Calculations on orthorhombic ScErS3 in #62 with r2SCAN shifted to the HSE06 gap yield a refractive index at 589 nm (along a) of 2.84, a refractive index at 589 nm (along b) of 2.75 and a refractive index at 589 nm (along c) of 2.76.

With r2SCAN+U shifted to the HSE06 gap, we obtain for NiP2TeO8 in P21/m a refractive index at 589 nm (at 37° from c) of 1.82, a refractive index at 589 nm (along b) of 1.91 and a refractive index at 589 nm (at 47° from a) of 1.94.

With r2SCAN+rVV10 shifted to the HSE06 gap, we obtain for triclinic AgSeS5 in #2 a refractive index at 589 nm (at 26° from a) of 1.61, a refractive index at 589 nm (at 25° from c) of 2.14 and a refractive index at 589 nm (at 43° from b) of 2.83.

Calculations on LaCeH2Se2 in P-6m2 with r2SCAN shifted to the HSE06 gap yield a refractive index at 589 nm (across c) of 2.55 and a refractive index at 589 nm (along c) of 2.51.

With r2SCAN+rVV10 shifted to the HSE06 gap, we obtain for orthorhombic AgLaCaSe2S in #63 a refractive index at 589 nm (along a) of 2.84, a refractive index at 589 nm (along b) of 2.87 and a refractive index at 589 nm (along c) of 2.78.

Calculations on tetragonal Np3Ba4S10 in #139 with r2SCAN+rVV10 shifted to the HSE06 gap yield a refractive index at 589 nm (across c) of 2.63 and a refractive index at 589 nm (along c) of 2.65.

Calculations on rhombohedral SnCo2RbCl8 in #148 with r2SCAN+U+rVV10 shifted to the HSE06 gap yield a refractive index at 589 nm (across c) of 2.07 and a refractive index at 589 nm (along c) of 2.10.

With r2SCAN shifted to the HSE06 gap, we obtain for monoclinic NpCe2Ca3N6 in #12 a refractive index at 589 nm (along b) of 2.61, a refractive index at 589 nm (nearly perpendicular to the ab plane) of 2.43 and a refractive index at 589 nm (at 4° from a) of 2.65.

Calculations on rhombohedral Sr6YAlB6O18 in #148 with r2SCAN shifted to the HSE06 gap yield a refractive index at 589 nm (across c) of 1.72 and a refractive index at 589 nm (along c) of 1.73.

Calculations on tetragonal CoPO4 in #82 with r2SCAN+U shifted to the HSE06 gap yield a refractive index at 589 nm (across c) of 1.82 and a refractive index at 589 nm (along c) of 1.86.

Calculations on triclinic MnP2S8 in #2 with r2SCAN+rVV10 shifted to the HSE06 gap yield a refractive index at 589 nm (at 32° from c) of 2.65, a refractive index at 589 nm (at 21° from b) of 2.81 and a refractive index at 589 nm (at 29° from a) of 3.63.

Calculations on rhombohedral NpZn2TlBr8 in #148 with r2SCAN+rVV10 shifted to the HSE06 gap yield a refractive index at 589 nm (across c) of 1.92 and a refractive index at 589 nm (along c) of 1.94.

Calculations on monoclinic SnCuAsSe3 in #11 with r2SCAN shifted to the HSE06 gap yield a refractive index at 589 nm (at 22° from a) of 4.49, a refractive index at 589 nm (at 11° from c) of 4.22 and a refractive index at 589 nm (along b) of 6.06.

With r2SCAN+rVV10 shifted to the HSE06 gap, we obtain for GaCsS2-mC16 in #15 a refractive index at 589 nm (perpendicular to the bc plane) of 2.01, a refractive index at 589 nm (along b) of 2.01 and a refractive index at 589 nm (along c) of 2.13.

Calculations on chalcopyrite ZnSnAs2 in I-42d with r2SCAN+rVV10 shifted to the HSE06 gap yield a refractive index at 589 nm (across c) of 4.34 and a refractive index at 589 nm (along c) of 4.37.

With r2SCAN+rVV10 shifted to the HSE06 gap, we obtain for CsZnGaBr4 in P21/m a refractive index at 589 nm (along b) of 1.97, a refractive index at 589 nm (at 53° from c) of 2.00 and a refractive index at 589 nm (at 28° from a) of 2.04.

With r2SCAN+rVV10 shifted to the HSE06 gap, we obtain for tetragonal Al2Te5 in #87 a refractive index at 589 nm (across c) of 5.63 and a refractive index at 589 nm (along c) of 3.13.

Calculations on triclinic InAuTl2Br6 in #1 with r2SCAN+rVV10 shifted to the HSE06 gap yield a refractive index at 589 nm (at 4° from c) of 2.26, a refractive index at 589 nm (at 33° from b) of 2.28 and a refractive index at 589 nm (at 40° from a) of 2.38.

With r2SCAN+U+rVV10 shifted to the HSE06 gap, we obtain for RbTiI3 in C2/m a refractive index at 589 nm (at 18° from a) of 2.02, a refractive index at 589 nm (at 8° from b) of 2.03 and a refractive index at 589 nm (at 6° from c) of 2.17.

Calculations on Tl9SmTe6 in I4/m with r2SCAN+rVV10 shifted to the HSE06 gap yield a refractive index at 589 nm (across c) of 5.29 and a refractive index at 589 nm (along c) of 5.52.

With r2SCAN shifted to the HSE06 gap+SOC, we obtain for monoclinic Ag3PoF7 in #8 a refractive index at 589 nm (at 18° from a) of 1.84, a refractive index at 589 nm (along b) of 1.84 and a refractive index at 589 nm (at 11° from c) of 1.87.

Calculations on monoclinic BiRb3Cl6 in #14 with r2SCAN+rVV10 shifted to the HSE06 gap yield a refractive index at 589 nm (at 3° from c) of 1.77, a refractive index at 589 nm (nearly perpendicular to the bc plane) of 1.78 and a refractive index at 589 nm (along b) of 1.78.

Calculations on RaNp(PO4)2 in C2/c with r2SCAN shifted to the HSE06 gap yield a refractive index at 589 nm (nearly perpendicular to the bc plane) of 1.77, a refractive index at 589 nm (at 6° from c) of 1.80 and a refractive index at 589 nm (along b) of 1.81.

With r2SCAN+U shifted to the HSE06 gap, we obtain for Cu2MnZr8(PO4)12 in P-1 a refractive index at 589 nm (at 14° from a) of 1.70, a refractive index at 589 nm (at 44° from c) of 1.70 and a refractive index at 589 nm (at 30° from b) of 1.71.

Calculations on monoclinic ScAg2O4 in #15 with r2SCAN shifted to the HSE06 gap yield a refractive index at 589 nm (at 64° from c) of 1.16, a refractive index at 589 nm (along b) of 2.41 and a refractive index at 589 nm (at 21° from a) of 3.12.

Calculations on AuPa(PO4)2 in C2/m with r2SCAN shifted to the HSE06 gap yield a refractive index at 589 nm (along b) of 1.73, a refractive index at 589 nm (at 32° from a) of 1.74 and a refractive index at 589 nm (at 48° from c) of 1.78.

With r2SCAN+rVV10 shifted to the HSE06 gap, we obtain for triclinic C10H12Nd2O14 in #2 a refractive index at 589 nm (at 25° from a) of 1.62, a refractive index at 589 nm (at 19° from b) of 1.65 and a refractive index at 589 nm (at 28° from c) of 1.73.

With r2SCAN+rVV10 shifted to the HSE06 gap, we obtain for rhombohedral C21H30CuF6Sb in #146 a refractive index at 589 nm (across c) of 1.74 and a refractive index at 589 nm (along c) of 1.63.

With r2SCAN+rVV10 shifted to the HSE06 gap, we obtain for trigonal NpInCaCl6 in #163 a refractive index at 589 nm (across c) of 1.79 and a refractive index at 589 nm (along c) of 1.75.

With r2SCAN+rVV10 shifted to the HSE06 gap, we obtain for trigonal NpTl2Cs3Cl9 in #164 a refractive index at 589 nm (across c) of 1.83 and a refractive index at 589 nm (along c) of 1.97.

Calculations on monoclinic AuK2OH in #11 with r2SCAN shifted to the HSE06 gap yield a refractive index at 589 nm (at 23° from a) of 2.04, a refractive index at 589 nm (at 42° from c) of 2.05 and a refractive index at 589 nm (along b) of 2.33.

With r2SCAN+rVV10 shifted to the HSE06 gap, we obtain for orthorhombic CaAgLiBr4 in #74 a refractive index at 589 nm (along a) of 1.86, a refractive index at 589 nm (along b) of 1.91 and a refractive index at 589 nm (along c) of 1.88.